Simulation summary

According to r²SCAN+rVV10, a Si atom (in C2H6Si; bonded to 2 C, and to 2 O of the surface) of the adsorbed product of the step O-H* + O-SiMe2(NMe2)* → (O)2SiMe2* + HNMe2 (earlier: SiMe2(NMe2)2 binds at O-H and loses NMe2 as HNMe2) on a-SiO<sub>2</sub> functionalized with OH at 4.1 groups/nm² (adsorption density 0.69 nm⁻²) (remark: one small patch, and a learned potential made the glass; the surface is metastable, as it has a lower form; the product may have lower forms) has a smallest bonded Si–C distance of 1.84 Å, a longest Si–C bond length of 1.85 Å, a shortest Si–O bond length to the surface of 1.65 Å, a longest adsorbate–surface Si–O bond of 1.68 Å and a z coordinate relative to the highest non-hydrogen atom of the slab without adsorbate of 0.6 Å.